First-principles data

At the PBE level, Zn2ZrTiO6 (R3) (remark: doubtful) shows an average electron effective mass of 3.25 mₑ.
According to r2SCAN+D4, BiOBr (Pnma) has an average electron effective mass of 0.59 mₑ.
At the PBEsol level, InAlSb2 (R3m) (-1% uniaxial strain along [0001]) (remark: doubtful: the gap is so narrow that the bands may be inverted) shows an average electron effective mass of 0.02 mₑ.
At the GLLB-SC level, Be2YN2Cl (P-6m2) (-1.6% biaxial strain in the (0001) plane) shows an average electron effective mass of 1.09 mₑ.